DFT results

compound  space group  system  functional  theoretical VBM–CBM gap [eV]
C4GeSi5  R3m  at 4 GPa  GFN1-xTB (tight binding)  0.00
BiScO3  R3c  -  mBJ  4.00